DFT results

| crystal | case | method | remark | most stable charge state over the full Si bandgap [e] |
|---|---|---|---|---|
| regular Hf atom (as a self-trapping site) near the interface of La-doped HfO2/SiO2 on Si(001) | in HfO2 (amorphous), distance 3.9 Å to the first SiO2–HfO2 boundary, interface 2, site with 5-fold oxygen coordination | TASK | one site in one model; shallow levels aren't counted | 0.00 |
| Sb-substituted Si dangling bond with N_2O back-bonds near the Si4O5N2/Si(001) interface | at a depth of 4.1 Å in amorphous Si4O5N2 from interface 1 | HISS | one site in one model; shallow levels aren't counted | 0.00 |
| interstitial K near the interface of SiO2 on Si(001) (model 2) | 0.4 Å into the amorphous SiO2 from interface 1, bonded to 6 O at charge +1 | DFT-r2SCAN | one site in one model; shallow levels aren't counted | 1 |
| Si dangling bond back-bonded to three Si atoms, plus added SH, near the Si2N2O/Si(001) interface | at a depth of 1.0 Å in the Si from interface 2 | DFT-r2SCAN | one site in one model; shallow levels aren't counted; a lower structure may be missing; its depth differs with its charge | 0.00 |